CoPd7 (I4/mmm), (112) facet by r2SCAN -> vacuum work function 4.81 eV
ErMn2Ge2 (I4/mmm), (001) surface by r2SCAN -> vacuum work function 3.29 eV
MnGa3 (P42/mnm), (111) facet by r2SCAN -> vacuum work function 4.18 eV
Zr4TaAl3 (I4/mcm), (211) facet by r2SCAN -> vacuum work function 3.42 eV
Sm3Co2Ge3 (Cmcm), (010) facet by r2SCAN -> vacuum work function 2.66 eV
Mg2AgCd8 (P4/mmm), (113) facet by r2SCAN -> vacuum work function 4.05 eV
TiV5 (C2/m), (111) surface by r2SCAN -> vacuum work function 4.09 eV
Ag3Sb (Pmmn), (100) surface by r2SCAN -> vacuum work function 4.35 eV